With GGA-PBEsol, we obtain for perovskite-type SrTiO3 in which hafnium replaces 1 of the titanium atoms in 4 formula units ((001) film at -2% biaxial strain, space group P4, pseudocubic axes a ≤ b) (remark: not checked against measurements; for one orientation of the dopants; the cell is polar, so this may be a frozen ferroelectric's response; omits the quantum motion that keeps real SrTiO3 non-polar; includes local shifts around the defects) an ionic polarization from formal charges of 11.7 μC/cm².

With DFT-LDA, we obtain for the Ruddlesden-Popper phase Ca3Ti2O7 ((001) film at -2% biaxial strain, space group Cmc21, the ideal Ruddlesden-Popper cell's axes a ≤ b) (remark: not checked against measurements; the cell is polar, so this may be a frozen ferroelectric's response) an ionic polarization from formal charges of 6.8 μC/cm².